CCSD(T)-corrected RPA+rSE//r2SCAN+rVV10 predicts that H2O* on diamond(100)-2×1 with singly H-terminated dimer atoms (0.99 intact molecules per nm²) (remark: not checked against measurements) has an adsorption energy E_ads (negative = exothermic) of -0.12 eV. r2SCAN+rVV10 gives MoF6 adsorbed on hydroxylated bixbyite Y2O3(111), with 3.1 bridging OH per nm² (coverage 0.52 per nm², intact) (remark: not checked against measurements; a bond of the surface opens) an adsorption energy E_ads (negative = exothermic) of -3.99 eV.